Computed values

1. a-ZrO2 on a-SiO2, Zr atom (bonded to 7 O at 2.00 to 2.57 Å; 4.2 Å from the defect's centre; 2.9 Å into the amorphous ZrO2 from the interface) at interstitial H (charge -1; 3.1 Å into the amorphous ZrO2 from the interface) in a stack: PBEsol ΔSCF on HSE06 geometries (remark: atoms' shifts narrowly missed their lab check; one small model of the interface) core-level Zr 3d binding-energy shift (relative to the same atom without the defect) -0.04 eV, initial-state part of the Zr 3d shift (relative to the same atom without the defect) -0.04 eV, final-state (screening) part of the Zr 3d shift (relative to the same atom without the defect) 0.00 eV
2. orthorhombic-phase (100) Hf0.5Zr0.5O2 on top of a-SiO2, Zr atom (bonded to 6 O at 2.03 to 2.49 Å and 1 N at 2.06 Å; bonded to the added N; 1.4 Å into the orthorhombic Hf0.5Zr0.5O2 from the interface) at an O vacancy with added N (charge -1; 0.3 Å into the orthorhombic Hf0.5Zr0.5O2 from the interface) in a stack: r²SCAN ΔSCF on HSE06 geometries (remark: atoms' shifts narrowly missed their lab check; one small model of the interface; the alloy is an ordered stand-in) core-level Zr 3d binding-energy shift (relative to the same atom without the defect) -0.87 eV
3. orthorhombic Hf0.5Zr0.5O2 sandwiched between two TiN(111) electrodes, Zr atom (bonded to 4 O at 2.08 to 2.23 Å, 1 H at 2.17 Å and 1 Ti at 3.06 Å; bonded to the added H; 2.8 Å into the orthorhombic Hf0.5Zr0.5O2 from the electrode's outer plane that the polarization points towards) at interstitial H (1.8 Å into the orthorhombic Hf0.5Zr0.5O2 from the electrode's outer plane that the polarization points towards) in a stack: LAK ΔSCF on r²SCAN geometries (remark: atoms' shifts narrowly missed their lab check; one small model of the interface; the stack's own moments are left out; without the defect, a final state screened by an electron from the metal, up to 1 eV under the poorly screened one; a final state screened by an electron from the metal, up to 1 eV under the poorly screened one) core-level Zr 3d binding-energy shift (relative to the same atom without the defect) 0.08 eV
4. baddeleyite (ZrO2), Ga–N defect pair (Ga_Zr–N_O), charge +2, on the O site with 3 Zr at 2.05 to 2.16 Å, atom: Zr with 6 O at 2.03 to 2.25 Å and 1 N at 2.43 Å, 2.2 Å from the defect: HSE06 ΔSCF on r²SCAN geometries (remark: such values missed their lab check, which had only other elements) core-level Zr 3d binding-energy shift (relative to the perfect crystal) 0.35 eV
5. a-ZrO2 on a-Al2O3, Zr atom (bonded to 5 O at 2.00 to 2.13 Å; 2.4 Å from the defect's centre; 0.4 Å into the amorphous ZrO2 from the interface) at an O vacancy (charge 0; 2.0 Å into the amorphous Al2O3 from the interface) in a stack: r²SCAN ΔSCF on HSE06 geometries (remark: atoms' shifts narrowly missed their lab check; one small model of the interface) core-level Zr 3d binding-energy shift (relative to the same atom without the defect) -0.42 eV
6. α-quartz SiO2 (P3_221, trigonal), N–Zr defect pair (N_O–Zr_Si), charge +1, atom: Zr with 6 O at 1.91 to 2.66 Å and 1 N at 2.06 Å, part of the defect: PBEsol ΔSCF on r²SCAN geometries (remark: such values missed their lab check, which had only other elements) core-level Zr 3d binding-energy shift (relative to Zr on Si's site at charge 0) 1.08 eV
7. orthorhombic-phase (100) Hf0.5Zr0.5O2 on top of a-Al2O3, Zr atom (bonded to 6 O at 2.12 to 2.29 Å; 2.1 Å from the defect's centre; 1.4 Å into the orthorhombic Hf0.5Zr0.5O2 from the interface) at an O vacancy (charge -1; spin moment 1 μB; at the interface) in a stack: r²SCAN ΔSCF on HSE06 geometries (remark: atoms' shifts narrowly missed their lab check; one small model of the interface; the alloy is an ordered stand-in; the mean of any spin-split line) core-level Zr 3d binding-energy shift (relative to the mean line inside the orthorhombic Hf0.5Zr0.5O2 without the defect) -2.12 eV
8. ordered Hf0.5Zr0.5O2 (Pc, monoclinic), C–Ga defect pair (C_O–Ga_Hf), polar orthorhombic phase, Hf and Zr in alternate (001) planes, charge -3, on the O site with 2 Hf at 2.12 to 2.24 Å and 2 Zr at 2.15 to 2.26 Å, atom: Zr with 6 O at 2.11 to 2.30 Å and 1 C at 2.15 Å, 2.2 Å from the defect: PBEsol ΔSCF on r²SCAN geometries (remark: such values missed their lab check, which had only other elements) core-level Zr 3d binding-energy shift (relative to the perfect crystal) -1.59 eV